First-principles data

[r2SCAN] amorphous InGaZnO4, O atom (bonded to 1 Ga and 2 Zn; to 1 In, 1 Ga and 2 Zn without the defect; 3.16 Å from the defect) at interstitial H (charge +1; as a hydroxyl; nearest metals Zn at 2.3 Å, Ga at 2.5 Å, Zn at 2.6 Å, Ga at 2.7 Å and Zn at 3.4 Å) (remark: not checked against measurements; a learned potential made the glass; without the cell's charged background, about 0.2 eV higher per unit of positive charge; with the core hole its sign may differ): initial-state O 1s binding-energy shift (relative to its element's mean in the defect-free film) = 0.07 eV, initial-state O 1s binding-energy shift (relative to the same atom without the defect) = 0.01 eV
[ωB97M-V//ωB97X-D3(BJ)] gas-phase dissociative electron attachment e⁻ + GaBr3(OMe2) → GaBr2(OMe2) + Br⁻ (remark: not checked against measurements): thermochemical threshold energy at 0 K = 0.46 eV
[r2SCAN+rVV10//rev-vdW-DF2] *W(CO)5 → *W(CO)4 + *CO on the Si-terminated (112) facet of tetragonal-phase WSi2 (remark: the same calculation in rev-vdW-DF2 missed its lab check): activation barrier from the adsorbed reactant = 0.78 eV
[PBEsol + Landauer transport] Σ17 (223)[1-10] symmetric tilt grain boundary in fluorite CoSi2 (remark: the same calculation in r2SCAN missed its lab check on pure metals' clean boundaries; may include another fault beside the boundary; a lower structure may exist; may depend on the cell's size; the boundary is a wide layer): specific resistance = 2.60 fΩ m², mean electron reflection probability = 68.2 %, Landauer conductance per area = 0.2625 ×10¹⁵ S/m²
[CCSD(T)//ωB97X-D3(BJ)] dissociative electron attachment to gas-phase SnHI yielding SnH⁻ + I (remark: not checked against measurements): thermochemical threshold energy at 0 K = 1.45 eV
[r2SCAN ΔSCF on r2SCAN+rVV10 geometries] bare β-Si3N4(0001), Si atom (in ClH2Si; bonded to 2 H and Cl, and to N of the surface) of reacted SiH2Cl2 (split into ClH2Si (on N and Si) and Cl (on Si)), coverage 0.67 per nm² (remark: not checked against measurements; the surface is metastable, as it has a lower form; other products may be lower): core-level Si 2p3/2 binding-energy shift (relative to Si bonded to 2 H and 2 Cl in gaseous SiH2Cl2) = -1.07 eV, initial-state part of the Si 2p3/2 shift (relative to Si bonded to 2 H and 2 Cl in gaseous SiH2Cl2) = 0.37 eV, final-state (screening) part of the Si 2p3/2 shift (relative to Si bonded to 2 H and 2 Cl in gaseous SiH2Cl2) = -1.44 eV
[PBEsol] TiC (Fm-3m), randomly placed Ti vacancies, 12.0 per 100 lattice sites, or 24% of the Ti sites (remark: many defects may have changed form on relaxing; some light atoms bonded to each other; not fully relaxed): density = 4.02 g/cm³, volume change from the perfect crystal with as many sites (uncertain by 0.5 points or more) = 0.7 %
[r2SCAN] amorphous oxide with a metal composition of In:Ga:Zn = 3:1:2, In atom (neighbours O at 2.03, 2.14, 2.15, 2.15 and 2.35 Å; nearest metal Zn at 3.01 Å; 2.36 Å from the defect) at an O vacancy (charge +2; the missing O was bonded to 3 In and 1 Zn; nearest metals In at 2.4 Å, In at 2.4 Å, In at 2.4 Å, Zn at 2.9 Å and In at 3.2 Å) (remark: such values missed their lab check, which had only other elements; a learned potential made the glass): quadrupole coupling C_Q of ¹¹⁵In = -323 MHz, field-gradient asymmetry η = 0.35
[ωB97M-V//ωB97X-D3(BJ)] gas-phase dissociation Mo(NtBu)Me2⁺ → Mo(NtBu)Me⁺ + CH3 (remark: not checked against measurements): dissociation energy at 0 K = 2.65 eV
[ωB97X-D3(BJ)] gaseous GeCl3(NC4H8), name: trichloro(pyrrolidino)germane: largest Cl-Ge-N angle = 113 degrees
[ωB97M-V//ωB97X-D3(BJ)] gas-phase dissociative ionization e⁻ + tBuCOOH → (CH3)2CC(O)OH + CH3⁺ + 2 e⁻, parent molecule: pivalic acid: thermochemical threshold energy at 0 K = 13.04 eV
[rev-vdW-DF2] single Ni-for-Pt substitution in the uppermost atomic plane of Pt(111): height of Ni above the clean surface's top atoms = -0.15 Å, displacement of Ni from the lattice site = 0.15 Å, distance from Ni to the nearest Pt = 2.66 Å, Bader charge of Ni = 0.36 e, largest displacement of a host atom = 0.03 Å
[ωB97M-V//ωB97X-D3(BJ)] gas-phase dissociative ionization e⁻ + Hf(CH2SiMe3)Cl3 → Hf(CH2SiMe3)Cl2 + Cl⁺ + 2 e⁻ (remark: not checked against measurements): thermochemical threshold energy at 0 K = 18.39 eV
[ωB97M-V//ωB97X-D3(BJ)] gaseous Co(iPr-amd), name: (N,N'-diisopropylacetamidinato)cobalt (remark: a ground state's spin is unsure): Co 4s share of the extra electron's orbital in the relaxed anion = 64 %, N 2p share of the extra electron's orbital in the relaxed anion = 7 %, share of the extra electron's orbital in the relaxed anion that lies outside the free atoms' occupied shells = 23 %, root-mean-square radius of the extra electron's orbital in the relaxed anion = 2.4 Å
[r2SCAN-D4/SMD//B3LYP-D4] aqueous-phase attack of the H2F3⁻ ion that cleaves the Si–N bond of Si(OH)3-NHSiH3 (a cluster representing silicon nitride), 3 extra explicit H2O, [etchant] = 1 M, associative pathway (remark: this method missed its lab check; the change with temperature is unreliable; ωB97M-V's Si-N barriers are far below those from measured etch rates): log10 of the Eyring rate per bond in s⁻¹ (80 °C, 1 mol/L of etchant) = 5.0
[binary-encounter-Bethe (BEB) theory on Hartree-Fock orbitals with an ωB97M-V threshold] gaseous FeH2(CO)2, name: dicarbonyldihydridoiron (remark: not checked against measurements; Hartree-Fock's electronic state may differ from DFT's): electron-impact ionization rate coefficient (Maxwellian electrons, kT = 2 eV) = 2.5e-16 m³/s, electron-impact ionization rate coefficient (Maxwellian electrons, kT = 3 eV) = 1.8e-15 m³/s, electron-impact ionization rate coefficient (Maxwellian electrons, kT = 5 eV) = 1.1e-14 m³/s, electron-impact ionization rate coefficient (Maxwellian electrons, kT = 10 eV) = 5.6e-14 m³/s
[r2SCAN+rVV10] bare TiN(100), N atom (bonded to 2 C and Zr, and to Ti of the surface; one of 3 alike) of intact adsorbed Zr(NMe2)4, coverage 0.86 per nm²: bond length N-C = 1.46 Å, bond length N-Zr = 2.21 Å, bond length N-Ti (to the surface) = 2.28 Å, height above the adsorbate-free surface's top heavy atom = 2.3 Å
[r2SCAN with a full core hole] amorphous indium-zinc oxide (1:3 In:Zn), O atom (of a hydroxyl; neighbours Zn at 1.98 Å (which has 4 O), Zn at 2.05 Å (4 O), Zn at 2.21 Å (4 O); H at 0.969 Å; 0.97 Å from the defect) at interstitial H (charge +1; as a hydroxyl; nearest metals Zn at 2.4 Å, Zn at 2.4 Å, Zn at 2.5 Å, Zn at 2.9 Å and Zn at 2.9 Å), smeared by 1 eV, energy axis anchored to the peak position measured for ZnO (remark: such values missed their lab check; a learned potential made the glass): onset of the O K-edge absorption (where the cross-section reaches 0.25 Mb) = 533.44 eV, centroid of the O K-edge absorption (over 528 to 548 eV) = 539.18 eV, peak energy of the O K-edge absorption (1st of 2 peaks) = 536.0 eV, peak energy of the O K-edge absorption (2nd of 2 peaks) = 539.7 eV
[transition-state theory on RPBE] a single Co adatom on Co(10-10) (remark: the same calculation in r2SCAN+rVV10 missed its lab check on barriers): rate per path of hopping in the second easiest direction (25 °C) = 0.00096 s⁻¹, rate per path of hopping in the second easiest direction (100 °C) = 1.2 s⁻¹, rate per path of hopping in the second easiest direction (250 °C) = 3800 s⁻¹, rate per path of hopping in the second easiest direction (400 °C) = 330000 s⁻¹
[PBE0-D3(BJ)] gas-phase reaction AlCl2(NHEt) → AlCl2(NH2) + C2H4 (remark: not checked against measurements): activation enthalpy at 298 K (one step) = 307.9 kJ/mol, activation entropy at 298 K and 1 bar (one step) = 5 J/(mol K)
[PBEsol] non-polar orthorhombic HfO2 (space group Pbcn) doped with 3.12 cat.% Ba and charge-balanced by oxygen vacancies on 1.56% of oxygen sites, epitaxially strained to the (001) plane of the polar phase at -1% biaxial strain, in its own lowest-energy orientation, single Hf31BaO63 SQS (remark: not checked against measurements): shortest edge of the pseudocubic cell = 4.970 Å, middle edge of the pseudocubic cell = 5.196 Å, longest edge of the pseudocubic cell = 5.666 Å
[r2SCAN+rVV10] amorphous Al2O3 with 7.2×10¹⁴ OH/cm², reaction MoCl5 → MoCl4* + Cl* at a full inhibitor layer of butylsilane (bound by SiH3(nBu) + H* → SiC4H11* + H2; 2.7 per nm²), less one molecule per cell,, cell footprint 1.11 nm² (remark: not checked against measurements; from a constrained structure, not a true saddle; one patch of a glass that a learned potential made; the constraint may raise the top; the slab has a lower form): transition-state energy (relative to the separated reactants) = -0.88 eV, activation barrier (from the adsorbed state) = 0.39 eV, shift of the transition-state energy by the inhibitor (inhibited less uninhibited surface, each at its best site) = 0.88 eV
[HSE06-D3(BJ)//r2SCAN+rVV10] clean Si(001)-2×1, calculated in a cell of four dimers, neutral C atom on Si's site, calculated in a cell of 1.18 square nanometers (remark: its k-points omit Γ, so the gap may be too wide): theoretical gap of the thin slab with its surface states (with C in the fourth atomic layer (under a dimer row)) = 0.71 eV, highest occupied level of the slab (with C in the fourth atomic layer (under a dimer row), relative to vacuum) = -5.40 eV, lowest unoccupied level of the slab (with C in the fourth atomic layer (under a dimer row), relative to vacuum) = -4.69 eV, theoretical gap of the thin slab with its surface states (with C in the sixth atomic layer) = 0.82 eV, highest occupied level of the slab (with C in the sixth atomic layer, relative to vacuum) = -5.49 eV, lowest unoccupied level of the slab (with C in the sixth atomic layer, relative to vacuum) = -4.67 eV
[LAK on r2SCAN geometries] amorphous oxide with a metal composition of In:Ga:Zn = 1:2:1, H atom (of a hydroxyl; nearest O at 0.999 and 1.59 Å; its O has Ga at 1.85 Å (which has 4 O), In at 2.13 Å (5 O)) at interstitial H (charge -1; as a hydroxyl; nearest metals Ga at 2.5 Å, Ga at 2.6 Å, Ga at 2.6 Å, In at 2.7 Å and Ga at 3.4 Å) (remark: such values missed their lab check, which had only other elements; a learned potential made the glass; metals trap two of the electrons, and in HSE06 such forms are almost never as stable as charge +1; includes a lasting rearrangement of the glass): quadrupole coupling C_Q of ²H = 0.187 MHz, field-gradient asymmetry η = 0.10